orthorhombic In2S (indium(I) sulfide) (Cmcm), (001) biaxial strain, ε = -4.5% / r²SCAN / lattice constant a 3.778 Å / lattice constant b 12.04 Å / lattice constant c 6.022 Å / density 6.346 g/cm³ / mean distance to the nearest neighbour 2.658 Å / shortest distance from S to its first shell of neighbours 2.628 Å [expt.: unstrained In2S (phase not stated): density = 5.87 g/cm³]